DFT (r2SCAN) predicts that Hf3AgN [Cmcm] has a per-atom electron population of the occupied Hf(5d) states of 2.9, an occupied Hf 5d band center relative to the Fermi level of -2.32 eV, a per-atom electron population of the occupied Ag(4d) states of 9.6, an occupied Ag 4d band center relative to the Fermi level of -5.67 eV, a per-atom electron population of the occupied N(2p) states of 4.1 and an occupied N 2p band center relative to the Fermi level of -5.40 eV. DFT (r2SCAN) predicts that CaNi6P4 [P-6m2] has a per-atom electron population of the occupied Ni(3d) states of 8.9, an occupied Ni 3d band center relative to the Fermi level of -2.56 eV, a per-atom electron population of the occupied P(3p) states of 3.9 and an occupied P 3p band center relative to the Fermi level of -5.16 eV. DFT (r2SCAN) predicts that NaCuZnF6 [P-31c] has a per-atom electron population of the occupied Cu(3d) states of 8.7, a band center ε_3d − E_VBM of occupied Cu states of -3.37 eV, a per-atom electron population of the occupied Zn(3d) states of 10, a band center ε_3d − E_VBM of occupied Zn states of -2.59 eV, a per-atom electron population of the occupied F(2p) states of 5.7 and a band center ε_2p − E_VBM of occupied F states of -2.30 eV. r2SCAN+rVV10 gives Sn3SbTe2 [Immm] a per-atom electron population of the occupied Sn(5s) states of 1.8, an occupied Sn 5s band center relative to the Fermi level of -6.46 eV, a per-atom electron population of the occupied Sn(5p) states of 2.1, a per-atom electron population of the occupied Sb(5s) states of 1.6, an occupied Sb 5s band center relative to the Fermi level of -9.24 eV and a per-atom electron population of the occupied Sb(5p) states of 3.4.